DFT results

In$_{2}$Ga$_{4}$Te$_{3}$S$_{3}$, point defect Sb$_{Te}$ (next to 1 Ga and 2 In) in a sheet, 11.1% Sb by GGA-PBEsol -> theoretical largest spacing between adjacent energy levels near the Fermi level 0.719 eV, theoretical HOMO-LUMO gap 0.000 eV
Ga$_{2}$AlB$_{2}$As$_{5}$ (R3m) by LDA (remark: doubtful: it includes the strain energy of another functional's geometry) -> enthalpy of formation -0.05 eV/atom
AgBi$_{2}$O$_{3}$F (010) surface (P2$_{1}$/m), 5.3 Å film by r²SCAN -> surface energy per unit area 0.48 J m-2
PtPd$_{3}$Ni$_{4}$Si$_{8}$ (Pm), point defect Al$_{Ni}$ (10-fold site), 1 in 8 by r²SCAN -> substitution energy 2.09 eV
HfPd$_{3}$Al$_{2}$ (P$\bar{3}$m1) by GGA-PBEsol -> cell volume per atom 15.4 A^3/atom
Cu$_{5}$Sb (010) surface (C2/m), 5.6 Å film by r2SCAN+SOC -> DOS within ~0.2 eV of E$_{F}$ 0.308 states/eV per atom
CaBiS$_{2}$Cl (C2/m) by MACE-MPA-0 (machine-learned potential) -> compression modulus 24 GPa
K$_{4}$Y$_{2}$Sb$_{2}$Se$_{7}$I (Cm), far pair by mBEEF (remark: doubtful: it includes the strain energy of another functional's geometry) -> E$_{int}$ of the pair (< 0 for attraction) -0.637 eV